Calculated properties

Cd2AsCl [No. 122] by HSE => density 4.643 g/cm³, mean distance to the nearest neighbour 2.630 Å, lattice constant a 6.090 Å, lattice constant c 12.93 Å, mean distance from the Cl site to its 4 nearest neighbours 2.841 Å
scandium magnesium aluminum oxide (ScMg3AlO6) [No. 160] by r²SCAN => density 3.263 g/cm³, mean distance to the nearest neighbour 1.939 Å, lattice constant a 3.248 Å, lattice constant c 40.24 Å, mean distance from the Mg site to its 4 nearest neighbours 1.964 Å
Zr-Cu compound Zr3Cu [No. 123] by GGA-PBEsol => density 7.172 g/cm³, mean distance to the nearest neighbour 2.898 Å, lattice constant a 3.157 Å, lattice constant c 7.834 Å, mean distance from the Cu site to its 12 nearest neighbours 2.933 Å
LaAg3Zn [Cm] by GGA-PBEsol => density 8.590 g/cm³, mean distance to the nearest neighbour 2.674 Å, lattice constant a 7.765 Å, lattice constant b 6.473 Å, lattice constant c 4.995 Å, β of the conventional cell 125.6 °
calcium indium aluminum germanide (CaInAlGe2) [No. 156] by GGA-PBEsol => density 4.757 g/cm³, mean distance to the nearest neighbour 2.707 Å, lattice constant a 4.304 Å, lattice constant c 7.118 Å, mean distance from the Ca site to its 6 nearest neighbours 3.033 Å
Ga2STe2 [No. 109] by HSE => density 4.098 g/cm³, mean distance to the nearest neighbour 2.400 Å, lattice constant a 7.453 Å, lattice constant c 12.45 Å, mean distance from the Ga site to its first shell of neighbours 2.246 Å
PoAlGaSe4 [I-4] by r²SCAN => density 5.329 g/cm³, mean distance to the nearest neighbour 2.488 Å, lattice constant a 7.785 Å, lattice constant c 6.391 Å, mean distance from the Se site to its 2 nearest neighbours 2.424 Å
scandium aluminum gallium nitride (Sc2AlGaN4) [No. 12] by r²SCAN => density 4.990 g/cm³, mean distance to the nearest neighbour 2.126 Å, lattice constant a 10.02 Å, lattice constant b 3.075 Å, lattice constant c 5.326 Å, β of the conventional cell 100.3 °
Ti-Au-In compound TiAuIn2 [No. 123] by r²SCAN => density 10.30 g/cm³, mean distance to the nearest neighbour 2.976 Å, lattice constant a 4.327 Å, lattice constant c 4.087 Å, mean distance from the In site to its 12 nearest neighbours 3.004 Å
Sc-Ti-Fe compound ScTiFe4 [No. 216] by r²SCAN (remark: doubtful) => density 6.263 g/cm³, mean distance to the nearest neighbour 2.596 Å, lattice constant a 6.947 Å, mean distance from the Sc site to its 16 nearest neighbours 2.912 Å
Au-Ag-Al compound Au5AgAl [No. 123] by r²SCAN => density 14.86 g/cm³, mean distance to the nearest neighbour 2.685 Å, lattice constant a 4.140 Å, lattice constant c 7.299 Å, mean distance from the Al site to its 8 nearest neighbours 2.588 Å
Pb3Ge4S3Se4 [No. 160] by GGA-PBEsol => density 6.781 g/cm³, mean distance to the nearest neighbour 2.822 Å, lattice constant a 4.010 Å, lattice constant c 69.86 Å, mean distance from the Pb site to its 6 nearest neighbours 2.978 Å